Calculated properties

* monoclinic Ba2Cu3AgO4 (barium copper silver oxide) [C2/m, monoclinic]: r2SCAN meta-GGA (remark: without LO-TO splitting) highest-frequency Γ mode without LO–TO splitting 622 1/cm
* D022 NbGa3: r²SCAN+rVV10 D(E) averaged from about 0.2 eV below to about 0.2 eV above EF 0.135 states/eV per atom
* monoclinic Sn4Te4SSe3 [Cm, monoclinic]: DFT-LDA (remark: doubtful: it includes the strain energy of another functional's geometry) formation energy -0.2 eV per atom
* tetragonal Sc4SbS4 [I4/m, tetragonal]: SevenNet-0 (machine-learned potential) volume 22 A^3/atom
* orthorhombic Ca2SnSe2S [Imm2, orthorhombic], +1.5% biaxial strain in the (001) plane: HSE06 hybrid DFT computed band gap 1.8 eV
* tetragonal MgZn3O4 (magnesium zinc oxide) [P-4m2, tetragonal]: r2SCAN meta-GGA mean phonon thermal conductivity κph at a temperature of 300 K 31.65 W/(m·K), phonon thermal conductivity κph in the plane normal to c at 300 K 34.74 W/(m·K), c-axis phonon thermal conductivity κph at T = 300 K 25.48 W/(m·K), isotopically pure lattice thermal conductivity κ_pure at 300 K, averaged over x, y and z 34.28 W/(m·K)
* orthorhombic Sn2Sb3As3 [Fmm2, orthorhombic]: BEEF-vdW D(E) averaged from about 0.4 eV below to about 0.4 eV above EF 0.434 states/eV per atom
* tetragonal Sr4Ir4TlCdSi2 [I4mm, tetragonal]: DFT (PBEsol) C33 55.27 GPa, C44 25.00 GPa, Poisson's ratio (Voigt–Reuss–Hill average) 0.226, longitudinal acoustic velocity (polycrystalline average) 3.345 km/s, polycrystalline transverse sound velocity 1.989 km/s, θD from the mean sound velocity 228.4 K
* monoclinic yttrium monochloride [C2/m, monoclinic]: HSE06+D3(BJ) volume 27 A^3/atom
* tetragonal Sc-In compound ScIn [P4/mmm, tetragonal]: HSE06 hybrid DFT computed band gap 0.0 eV
* tetragonal cesium tetrachlorozincate [I4/mmm, tetragonal]: PBEsol+D3 Hill shear modulus 8.71 GPa, VRH Young's modulus 23.23 GPa, C11 43.87 GPa, C12 12.00 GPa, C13 13.94 GPa
* tetragonal Na2TlNbO4 (sodium thallium niobium oxide) [I-42m, tetragonal]: MACE-MPA-0 (machine-learned potential) (remark: doubtful: it relaxed to a cell whose proportions differ from the given one's by over 8%) K0 27 GPa